{"formula": "GaCl2Br", "sg": "C2/m", "xc": "HSE06+D3", "remark": "without LO-TO splitting", "top zone-centre optical mode [cm^-1]": 431}
{"formula": "ScAgCd2", "sg": "Fm-3m", "case": "+1.6% biaxial strain in the (111) plane, other dimensions held", "xc": "HSEsol", "lowest optical-branch frequency at the BZ center (negative for an imaginary mode) [cm^-1]": 97.06}
{"formula": "ordered ZnS0.5Te0.5", "sg": "P3m1", "case": "+1% [11-20] uniaxial strain", "xc": "DFT-r2SCAN", "lowest optical-branch frequency at the BZ center (negative for an imaginary mode) [cm^-1]": 36.78}
{"formula": "Ag2CdGeS4", "sg": "I-4", "case": "+2.25% biaxial strain in the (001) plane", "xc": "PBEsol+D3(BJ)", "calculated Eg^dir [eV]": 0.721, "experiment": "unstrained Ag2CdGeS4 (orthorhombic, Pna2_1, Pna21): band gap = 2.32 eV"}
{"formula": "YInGaAlN4", "sg": "Pm", "xc": "DFT-PBEsol", "electron effective mass [m_e]": 0.20}
{"formula": "Pb5SnS5Te", "sg": "P3m1", "case": "-3% biaxial strain in the (11-20) plane, other dimensions held", "xc": "rMS-RPBEl", "N(E) within ~0.4 eV of EF [states/eV per atom]": 0.086}
{"formula": "ZnCdHgAsI3", "sg": "Pm", "xc": "PBEsol+D3(BJ)", "remark": "doubtful: it includes the strain energy of another functional's geometry", "mixing energy relative to Cd2HgAsI3 and Zn2HgAsI3 in the Pm structure [meV per atom]": -4.911}
{"formula": "KLiAg3NBr2", "sg": "R3m", "xc": "DFT-r2SCAN", "density ρ [g cm⁻³]": 5.145, "mean nearest-neighbor separation [Å]": 2.534, "lattice parameter a [Å]": 4.099, "c lattice constant [Å]": 36.16, "mean shortest distance from Li to any other atom [Å]": 2.394, "mean shortest distance from Ag to any other atom [Å]": 2.236}
{"formula": "Ti2Ru2NiCuAl2", "sg": "P-4m2", "xc": "DFT-r2SCAN", "enthalpy of formation [eV/atom]": -0.63}
{"formula": "Y2S2Se", "sg": "Immm", "case": "in the Sc2S2Se lattice", "xc": "HSEsol", "calculated Eg^dir [eV]": 2.582}
{"formula": "Mg2GeO4", "sg": "Imma", "xc": "MGGAC", "calculated energy gap [eV]": 4.19, "experiment": "Mg2GeO4 (spinel, Fd-3m): optical gap = 5.1 eV (film, spectroscopic ellipsometry)"}
{"formula": "NaBaAs", "sg": "F-43m", "xc": "PBEsol+D3(BJ)", "electron effective mass [m_e]": 0.21}